Computed values

* NiCu3Al6 (P3m1), neutral Cu vacancy (site 3 of 3), 30-atom cell, from the pure elements: r²SCAN defect formation energy 0.86 eV
* Ta3NbW8 (P3m1), neutral W vacancy (site 1 of 8), 36-atom cell, from the pure elements: HSE06 (remark: doubtful: it includes the strain energy of another functional's geometry) defect formation energy 4.60 eV
* nickel indium nitride Ni6In2N (Fm-3m, No. 225), Vac(N)⁰, 36-atom cell, μi = μi(pure element): PBEsol defect formation energy 0.74 eV
* yttrium zinc silicide Y3Zn2Si4 (C2/m, No. 12), Y(Zn)⁰, 27-atom cell, μi = μi(pure element): r²SCAN defect formation energy 3.45 eV
* hafnium zirconium tin nitride HfZrSnN (P-6m2, No. 187), Vac(Hf)⁰, 32-atom cell, μi = μi(pure element): PBEsol (remark: doubtful) defect formation energy 2.04 eV
* SrGa2O4 (I-42d), neutral Sr vacancy, 28-atom cell, from the pure elements: PBEsol defect formation energy 9.01 eV
* scandium iron silicide ScFe4Si2 (P42/mnm, No. 136), Vac(Fe)⁰, 28-atom cell, μi = μi(pure element): r²SCAN (remark: doubtful: it relaxed to a cell whose proportions differ from the given one's by over 8%) defect formation energy 1.54 eV
* Ge7C (Imm2, No. 44), Vac(Ge)⁰ (site 1 of 7), Ge-rich limit, 32-atom supercell: PET-MAD-S 1.6 (machine-learned potential) defect formation energy 2.03 eV
* ordered Ba0.5Sr0.5 (P63/mmc, No. 194), N(i)⁰, Ba-rich limit, 36-atom supercell: r²SCAN defect formation energy -1.52 eV
* strontium palladium phosphide SrPdP (P-6m2, No. 187), Pd(i)⁰, 24-atom cell, μi = μi(pure element): PET-OMAD-S (machine-learned potential) defect formation energy 0.70 eV
* intermetallic AgCu4In (F-43m, No. 216), Vac(Ag)⁰, 24-atom cell, μi = μi(pure element): BLYP (remark: doubtful: it includes the strain energy of another functional's geometry) defect formation energy 0.18 eV
* intermetallic YZr2Cu9 (R-3m, No. 166), Y(Zr)⁰, 36-atom cell, μi = μi(pure element): MS0 (remark: doubtful: it includes the strain energy of another functional's geometry) defect formation energy -0.01 eV
* titanium iridium silicide Ti3Ir2Si3 (Cmcm, No. 63), Vac(Ti)⁰ (10-fold site), 48-atom cell, μi = μi(pure element): PBEsol defect formation energy 3.35 eV
* Cs3KCl4 (Cmmm), neutral Cs vacancy (site 1 of 2), 32-atom cell, from the pure elements: PBEsol defect formation energy 4.99 eV
* intermetallic La3RhAg2In3 (P31m, No. 157), Vac(La)⁰, 27-atom cell, μi = μi(pure element): PBEsol defect formation energy 2.78 eV
* W2Ru3Co3 (P-6m2), neutral W-on-Co antisite, 24-atom cell, from the pure elements: PET-OMat-S (machine-learned potential) defect formation energy 0.69 eV
* zirconium molybdenum germanide Zr2MoGe6 (C222, No. 21), Mo(Zr)⁰, 36-atom cell, μi = μi(pure element): HSE06 (remark: doubtful: it includes the strain energy of another functional's geometry) defect formation energy 1.75 eV
* Hf2Ir5Pt (Pbam), neutral H interstitial, 32-atom cell, from the pure elements: r2SCAN+SOC (remark: doubtful: it includes the strain energy of another functional's geometry) defect formation energy 0.25 eV
* intermetallic FePtCu (Imm2, No. 44), Fe(Cu)⁰, 27-atom cell, μi = μi(pure element): r2SCAN+rVV10 (remark: doubtful: it includes the strain energy of another functional's geometry) defect formation energy 0.22 eV
* W3MoS3Se5 (P3m1), neutral Se vacancy (site 5 of 5), 36-atom cell, from the pure elements: LDA (remark: doubtful: it includes the strain energy of another functional's geometry) defect formation energy 3.10 eV
* lanthanum scandium palladium oxide La2ScPdO6 (C2/m, No. 12), Vac(O)⁰ (3-fold site), 30-atom cell, μi = μi(pure element): vdW-DF2 (remark: doubtful: it includes the strain energy of another functional's geometry) defect formation energy 2.69 eV
* ordered Cd0.25Zn0.75S0.625Se0.375 (P3m1, No. 156), Se(S)⁰ (site 2 of 5), 48-atom cell, μi = μi(pure element): r²SCAN defect formation energy 0.23 eV
* B4N3P (Amm2, No. 38), Vac(B)⁰ (next to 2 N), 64-atom cell, μi = μi(pure element): r²SCAN defect formation energy -0.48 eV
* InGa4BP6 (P1), neutral P vacancy (site 6 of 6), 24-atom cell, from the pure elements: LDA (remark: doubtful: it includes the strain energy of another functional's geometry) defect formation energy 1.66 eV
* Ni2SnSb (P-6m2), neutral Sb vacancy, 32-atom cell, from the pure elements: PET-OMat-S (machine-learned potential) defect formation energy 2.45 eV
* intermetallic ZnGaBi (F-43m, No. 216), Bi(Ga)⁰, 24-atom cell, μi = μi(pure element): HSE06 (remark: doubtful: it includes the strain energy of another functional's geometry) defect formation energy 0.85 eV
* ordered Ga0.4Al0.6As (C2, No. 5), Vac(Al)⁰ (site 2 of 2), 40-atom cell, μi = μi(pure element): PBEsol (remark: doubtful) defect formation energy 3.90 eV
* indium gallium aluminum nitride In2GaAl3N6 (Pm, No. 6), Vac(N)⁰ (site 2 of 6), 24-atom cell, μi = μi(pure element): r2SCAN+D4 defect formation energy 3.66 eV
* Zr5Sn3S (P63/mcm), neutral Sn vacancy, 36-atom cell, from the pure elements: HSE06 (remark: doubtful: it includes the strain energy of another functional's geometry) defect formation energy 4.03 eV
* intermetallic Sc4PtAu3 (Pmmm, No. 47), Au(Sc)⁰ (next to 6 Au, 2 Pt and 6 Sc), 32-atom cell, μi = μi(pure element): r2SCAN+SOC (remark: doubtful: it includes the strain energy of another functional's geometry) defect formation energy 0.21 eV
* Hg2Zn3S3Se2 (R3m), neutral Se-on-S antisite (site 1 of 3), 40-atom cell, from the pure elements: PBEsol defect formation energy 0.14 eV
* K2Cu3Ge5O14 (P-1), neutral O vacancy (site 6 of 7), 48-atom cell, from the pure elements: r2SCAN+D3(BJ) defect formation energy 3.29 eV